DFT results

Task: estimate the DFT (r2SCAN) result for BaO6Br2 [C2/c].
Answer: elastic Debye temperature 245.9 K

Task: estimate the DFT (PBEsol) result for TiBi2Sb [Cmc21] (at the lattice parameters of HfBi2Sb).
Answer: elastic Debye temperature 199.4 K

Q: What does PET-OMAD-S (machine-learned potential) give for Ta3NbW2C3 [P3m1] (P3m1 site ordering, fraction of unlike pairs = 12%)?
A: The elastic Debye temperature is 381.9 K.

Q: What does DFT (r2SCAN) give for Li7Cu [Fmmm]?
A: The elastic Debye temperature is 263.6 K.

Task: estimate the DFT (r2SCAN) result for MgCoIrSn [F-43m] (on the lattice of MgRuIrSn).
Answer: elastic Debye temperature 314.4 K

Task: estimate the DFT (PBEsol) result for InAlTe2 [Pnma].
Answer: elastic Debye temperature 154.6 K

Q: What does DFT (PBEsol) give for V5Tl [Cmmm]?
A: The elastic Debye temperature is 404.1 K.

Q: What does SOGGA give for SiS2 [C2/m]?
A: The elastic Debye temperature is 536.5 K.

Task: estimate the DFT (PBEsol) result for Y2Zn2Cu [C2/m].
Answer: elastic Debye temperature 248.4 K

Q: What does DFT (PBEsol) give for MgBeZn2S4 [I-42m]?
A: The elastic Debye temperature is 403.6 K.

Q: What does DFT (PBEsol) give for K2HgSiSe4 [I-42m]?
A: The elastic Debye temperature is 169.4 K.

Q: What does PET-OMAD-S (machine-learned potential) give for InAl3N2P2 [Cmm2]?
A: The elastic Debye temperature is 495.0 K.

Task: estimate the DFT (r2SCAN) result for RhCuZn4 [C2/m].
Answer: elastic Debye temperature 303.8 K

Task: estimate the PET-OMat-S (machine-learned potential) result for MnPt2Cd [P4/mmm].
Answer: elastic Debye temperature 253.8 K

Q: What does DFT (r2SCAN) give for MgZn2SeTe2 [P3m1]?
A: The elastic Debye temperature is 228.4 K.

Q: What does DFT (PBEsol) give for MgLi2SiS4 [I-42m]?
A: The elastic Debye temperature is 371.7 K.

Task: estimate the DFT (r2SCAN) result for V4Cu [Fmmm] (under 12 GPa pressure).
Answer: elastic Debye temperature 431.7 K

Task: estimate the DFT (PBEsol) result for Y3CoC4 [C2/m].
Answer: elastic Debye temperature 349.7 K

Task: estimate the DFT (PBEsol) result for K2Cd [P6/mmm].
Answer: elastic Debye temperature 76.07 K

Q: What does DFT (r2SCAN) give for Co5RuAl6 [Cmmm] (at the lattice parameters of Rh5RuAl6)?
A: The elastic Debye temperature is 567.7 K.

Task: estimate the DFT (PBEsol) result for Mo4Mn5CrCo2 [C2/m].
Answer: elastic Debye temperature 564.2 K

Task: estimate the DFT-LDA result for half-Heusler UPtSn.
Answer: elastic Debye temperature 207.7 K
Measurements on it find a Debye temperature of 185 K (MgAgAs type).

Q: What does hybrid DFT (HSE06) give for NbMo5 [Cmmm]?
A: The elastic Debye temperature is 480.0 K.

Q: What does DFT (PBEsol) give for Rb2K2MgP2 [R-3m]?
A: The elastic Debye temperature is 181.6 K.